According to PBE0@PBE, CaHgF2I2 (R-3m) has a computed E_g of 4.43 eV. At the PBE0 level, ordered AlAs0.5Sb0.5 (R3m) (+2% uniaxial deformation along [11-20]) shows a computed E_g of 1.60 eV. According to DFT-HSE06, a free-standing 2D crystal of BAs (boron arsenide) has a computed E_g of 1.17 eV. According to DFT (LDA), a free-standing 2D crystal of Hg6Si2O7 (+2.4% uniaxial strain along the shortest lattice vector) has a computed E_g of 2.06 eV. According to DFT-PBE, tetragonal CuMnAs (P4/nmm) (ε_biax = +1.5% in the (001) plane) has a computed E_g of 0.00 eV. At the HSE06@PBE level, ZrCl4 (P2/c) shows a computed E_g of 5.17 eV. According to DFT-PBEsol, TiTaVSi6 (P2) (ε_biax = -2% in the (001) plane) has a computed E_g of 0.00 eV. According to DFT-PBEsol, ordered Ba0.5Sr0.5TiO3 (Cm) (-1.5% uniaxial deformation along [010]) has a computed E_g of 2.02 eV. When Ba0.5Sr0.5TiO3 (alloy, Pm-3m) is measured, the optical gap is 3.2 eV (film, spin-coated at 8000 rpm on Si(100), annealed 850 C, reflectance Tauc plot).